DFT (r2SCAN) predicts that defect stannite In2ZnSe4 has an energy relative to the Aem2 phase of -10.3 meV/atom. PET-OMat-S (machine-learned potential) gives Pb3S2Se (P-3m1, no. 164) a bulk elastic modulus of 47 GPa. DFT (PBEsol) gives VTi2TaO8 (Cm, no. 8) a largest single-site spin moment (m_max) of 1.584 Bohr magnetons. DFT (r2SCAN) predicts that ZrGeO4 (I-4m2) (+4.5% biaxial strain in the (110) plane, other dimensions held) has a total energy per atom referenced to zero strain of 59.04 meV/atom and a mean in-plane stress (negative in compression) of 15.49 GPa. DFT (PBE) predicts that Ni7Pd2Fe2Mn (Pmm2, no. 25) has an E_form of -0.09 eV per atom. HSE06@PBE predicts that NbTaAl2O8 (Pnc2, no. 30) (+1.5% (100) biaxial strain, out-of-plane dimension fixed) has a calculated smallest valence-to-conduction band gap at the same k-point of 4.955 eV. PBE+D3(BJ) predicts that CdInAlO4 (R3m) has an orientationally averaged effective hole mass (harmonic average) of 2.588 m0. MACE-MPA-0 (machine-learned potential) predicts that AlFeLa2O6 (R-3, no. 148) has an isotropic shear modulus μ (Hill approximation) of 81.06 GPa, a VRH-averaged elastic modulus E of 208.9 GPa, an elastic modulus C11 of 283.0 GPa, an elastic modulus C12 of 123.0 GPa, an elastic modulus C13 of 93.87 GPa and an elastic modulus C33 of 293.5 GPa. GLLB-SC predicts that ordered Hf0.5Zr0.5O2 (P-4m2, no. 115) has a calculated smallest valence-to-conduction band gap at the same k-point of 7.465 eV. TPSS predicts that BiBa4Sb (I4mm, no. 107) has a calculated band gap Eg of 0.00 eV. DFT (LDA) gives famatinite-type Cu3AsSe4 ((001) biaxial strain, ε = +2%) a calculated band gap Eg of 0.00 eV. When unstrained Cu3AsSe4 (I-42m) is measured, the band gap is 0.88 eV (298 K). DFT (PBEsol) predicts that BiNbLi2O6 (R3, no. 146) (-1.5% (0001) biaxial strain, out-of-plane dimension fixed) has an orientationally averaged effective hole mass (harmonic average) of 1.913 m0, a total energy per atom referenced to zero strain of 4.779 meV/atom and a mean in-plane stress (negative in compression) of -3.884 GPa.